Calculated properties

Formula	Symmetry	System	Functional	Remark	Result
bare m-HfO2(001) surface	-	ordered monolayer of the carboxylic acid C7H5F9O2 (R-COOH → RCOO* + H*, R = 1H,1H,2H,2H-perfluorohexyl, H* on a surface anion), Γ = 2.53 molecules nm⁻², 2/cell	rev-vdW-DF2	includes a rearrangement of the surface	number of gauche torsions along the tails, Ng 0 per cell; average number of bonds formed with the substrate 2 per molecule; average O–Hf bond length (molecule–surface) 2.18 Å
Ruddlesden-Popper Ca5Sn4O13	-	stress-free, space group Cmc21, the ideal Ruddlesden-Popper cell's axes a ≤ b	PBEsol on r2SCAN+rVV10 geometries	this method missed its lab check	ε∞ along a 4.23; ε∞ (E ∥ b) 4.23; optical permittivity ε∞ along c 4.17
CpAl(CH3CH(CH2)CH3)2 on Al/Ru-terminated RuAl(110)	-	-	RPBE//rev-vdW-DF2	the same calculation in rev-vdW-DF2 missed its lab check; an adsorbate's ring lies on the surface, and has nearly left its metal	formation energy relative to gas-phase Al(CH3CH(CH2)CH3)2Cp -0.63 eV; formation energy (reference species: Al(s), CH4(g), H2(g)) 12.22 eV
polar Pca2₁ phase of HfO2 with 6.25 cat.% Sr and compensating vacancies on 3.12% of O sites	-	(001) film biaxially strained by 0%, one Hf30Sr2O62 SQS, P reversal in 32 f.u., lowest path found, path unconstrained	r2SCAN	not checked against measurements	transition-state energy for polarization switching, relative to the initial polar state 28.9 meV per formula unit
zinc-blende AlAs	No. 216	vacancy–Si defect pair (V_Al–Si_Al), energetically preferred configuration in each charge state	HSE06	the spin is unsure; not checked against measurements	hydrostatic strain-induced shift in formation energy for charge state q = 0 at ΔV/V = -1.5% -101 meV; hydrostatic strain-induced shift in formation energy for charge state q = 0 at ΔV/V = +1.5% 78 meV; change in defect formation energy at -2% biaxial strain in the (001) plane, most favorable orientation, charge state 0 -257 meV; change in defect formation energy at +2% biaxial strain in the (001) plane, most favorable orientation, charge state 0 10 meV; change in defect formation energy at -1% strain under uniaxial stress along [110] for charge state 0, most favorable orientation -57 meV; change in defect formation energy at +1% strain under uniaxial stress along [110] for charge state 0, most favorable orientation -19 meV
NbP	I41md	free-standing 1.09 nm thick (112) film, 10 atomic layers, unlike faces with the top one Nb-terminated, with 3.4 F atoms/nm² adsorbed in an ordered layer on the top face	r2SCAN	this method missed its lab check on elements' work functions; magnetic here, unlike the bulk, perhaps spuriously	WF (avg. of top and bottom faces) 4.46 eV
amorphous gallium zinc oxide with an atomic Ga:Zn ratio of 1:1	-	Ga atom (with a share of the trapped electrons; neighbours O at 1.85, 1.87 and 1.89 Å; nearest metal Ga at 2.46 Å; 1.64 Å from the defect) at an O vacancy with one H 2.2 Å away (charge -1; as H on metal; the missing O was bonded to 2 Ga and 2 Zn; the metals nearest to the vacant site are Ga at 1.4 Å, Ga at 1.6 Å, Zn at 2.1 Å, Zn at 2.6 Å and Zn at 2.7 Å)	LAK on r2SCAN geometries	such values missed their lab check; a learned potential made the glass; metals trap two of the electrons; the sign means little, as η is near 1	⁷¹Ga C_Q 20.6 MHz; EFG asymmetry parameter η 0.96
amorphous 5:1:3 indium-gallium-zinc oxide	-	In atom (bonded to 6 O; 3.14 Å from the defect) at interstitial H (charge +1; as a hydroxyl; nearest metals Ga at 2.5 Å, In at 2.6 Å, In at 2.6 Å, In at 2.9 Å and In at 3.1 Å)	HSE06 on r2SCAN geometries	such values missed their lab check, which had only other elements; a learned potential made the glass	C_Q(¹¹⁵In) -267 MHz
the reaction Ru(acac)3* → Ru(CH3C(O)CHC(CH2)O)(acac)2* + H* on Ru(0001) precovered with 3.1 C2H5 per nm²	-	1.59 nm² cell, acac: acetylacetonate	harmonic transition-state theory on rev-vdW-DF2	this method missed its lab check on clean surfaces' barriers; any barrier to entering the layer is left out; may be too fast, as any rise to the separated fragments isn't counted	log10 of the reactive sticking probability at 300 °C, assuming no blocking by the layer 0.0
c-BN	-	Mg substitutional on B (Mg_B), charge 0, spin 1/2, about C3v symmetry, nucleus: N with 4 B at 1.56 Å, 4.85 Å from the atom with the most spin, mean of 3 alike	DD-PBE0 on HSE06 geometries	-	isotropic part of the nitrogen-14 hyperfine tensor 0.84 MHz; ¹⁴N anisotropic hyperfine constant b (A∥ = a + 2b) 0.79 MHz; ¹⁴N nuclear quadrupole coupling constant 0.07 MHz; Voronoi atomic spin population ρ 0.011 electrons
non-crystalline Ga2O3	-	O atom (neighbours Ga at 1.86 Å (which has 4 O), Ga at 1.93 Å (5 O), Ga at 2.02 Å (5 O); 2.68 Å from the defect) at an O vacancy with one H 2.9 Å away (charge 0; as H on metal; the missing O was bonded to 3 Ga; the metals nearest to the vacant site are Ga at 1.4 Å, Ga at 1.8 Å, Ga at 2.6 Å, Ga at 3.4 Å and Ga at 3.5 Å)	HSE06 on r2SCAN geometries	a learned potential made the glass; this form is never the stable one in HSE06	s-orbital spin population in the atom's PAW sphere 0.010 electrons; spin-up minus spin-down p occupancy of the atom's PAW sphere 0.113 electrons
bulk ZnO (P63mc) in which germanium occupies 2.78% of the zinc positions (impurity density 1.2×10²¹ cm⁻³)	-	ordered neutral dopants, r2SCAN lattice parameters of the pristine host, site symmetry 3m, spin-orbit coupling neglected	HSE06 on r2SCAN geometries	this method missed its lab check; another form is close in energy, and other methods may prefer it	calculated dopant-induced band-gap change ΔEg between host-derived band edges -0.363 eV
low quartz (SiO2)	-	N–B defect pair (N_O–B_Si), energetically preferred configuration in each charge state	HSE06	the spin is unsure; the supercell may bias an open shell's anisotropy; not checked against measurements	hydrostatic strain-induced shift in formation energy for charge state q = 0 at ΔV/V = -1.5% -25 meV; hydrostatic strain-induced shift in formation energy for charge state q = 0 at ΔV/V = +1.5% 25 meV; E_form(ε_biax = -2%) − E_form(ε_biax = 0), (001) plane, q = 0 -56 meV; E_form(ε_biax = +2%) − E_form(ε_biax = 0), (001) plane, q = 0 56 meV; change in defect formation energy at -1% strain under uniaxial stress along [100] for charge state 0, most favorable orientation -29 meV; change in defect formation energy at +1% strain under uniaxial stress along [100] for charge state 0, most favorable orientation 4 meV
loss of H from Rh(acac)(CO)2* to give Rh(CH3C(O)CHC(CH2)O)(CO)2* and H* on Rh(211) precovered by Si at 4.5 per nm²	-	1.78 nm² cell, acac: acetylacetonate	harmonic transition-state theory on rev-vdW-DF2	this method missed its lab check on clean surfaces' barriers; may be too fast, as any rise to the separated fragments isn't counted	log10(kf/s⁻¹) at 200 °C 7.3; log10(kf/s⁻¹) at 300 °C 8.2; log10(kf/s⁻¹) at 400 °C 8.9; log10 of the reactive sticking probability at 300 °C 0.0
an O vacancy with added H near the interface of amorphous HfO2 on amorphous SiO2	-	2.7 Å into the amorphous HfO2 from interface 1	HSE06	one site in one model; a metastable level; the glass itself may hold the carrier; this method missed its lab check	+1/0 CTL referenced to the VBM of amorphous HfO2 5.10 eV
SF6 adsorbed on hydroxylated wurtzite ZnO(0001), with 5.6 bridging OH per nm²	-	coverage 0.92 per nm², intact	r2SCAN+rVV10	not checked against measurements; the slab has an unscreened polarization field	E_ads (negative for stable adsorption) -0.35 eV